Simulation summary

When orthorhombic Ca<sub>2</sub>LaNdO<sub>4</sub> [Imma] is calculated with r²SCAN (remark: 4f levels left out), the computed band gap is 0.0 eV. We ran DD-RSH-CAM with spin-orbit coupling on tetragonal B<sub>2</sub>AsP [I-42d] and found that its computed band gap is 1.8 eV. When orthorhombic Mg<sub>6</sub>Ge<sub>2</sub>C<sub>3</sub> [Immm] is calculated with HSE06, the computed band gap is 0.9 eV. When cubic Fe<sub>2</sub>NiSi [Fm-3m] is calculated with OFR2, the computed band gap is 0.0 eV.